Computed values

[EAM (force field)] Fe13Co2 in C2/m, #12: bulk modulus B0 = 175 GPa
[r²SCAN] Cu4CdAl in C2/m, #12: bulk modulus B0 = 130 GPa